DFT results

| Crystal | Space group | Theory | Result |
|---|---|---|---|
| orthorhombic K2TlTe2 | Ibam, no. 72 | r2SCAN+rVV10 | main component Vzz of the EFG tensor at Te 37.0 ×10²¹ V/m²; Te quadrupolar asymmetry parameter ηQ 0.57 |
| ScPaGeO6 | P-31c | DFT-HSE06 | calculated min. direct gap 4.76 eV; calculated energy gap including spin-orbit interaction 4.62 eV; calculated min. direct gap (incl. SOC) 4.65 eV |
| monoclinic Mg14HfZr | Pm, no. 6 | DFT-r2SCAN | G 25.9 GPa; Young's modulus 65.4 GPa; lateral contraction ratio ν 0.27; density ρ 2.83 g cm⁻³; bulk modulus under hydrostatic loading 46.6 GPa; A^U 2.3 |
| α-ThSi2-type LaGe2 | - | DFT-r2SCAN | ε2^inter(0.5 eV) 90; ε2^inter(0.75 eV) 47; ε2^inter(1 eV) 36; ε2^inter(1.25 eV) 32; ε2^inter(1.5 eV) 28; ε2^inter(2 eV) 18 |